Simulation summary

HSE06 gives rhombohedral In₂Ga₃Al₂P₇ (R3m, #160) (+0.75% strain applied along the [11̄00] axis) a calculated smallest direct gap of 1.929 eV.